Within PBEsol on r²SCAN+rVV10 geometries, perovskite-structured BaTiO3 (coherent (001) layer, biaxial misfit strain u_m = +2%, Amm2 phase, pseudo-cubic axes ordered a ≤ b) (remark: not checked against measurements) is found to have a mean Born effective charge of O along a of -2.78 e, a mean Born effective charge of O along b of -2.78 e and a mean Born effective charge of O along c of -3.18 e.

The reaction O-H* + MoCl5 → O-MoCl4* + HCl on a-WO3 surface (4.1 OH nm⁻²) representing the native oxide of tungsten (simulation cell cross-section 1.46 nm²) was studied in r²SCAN+rVV10 (remark: one patch of a glass that a learned potential made), where its length of the new Mo-O bond in the product equals 1.98 Å.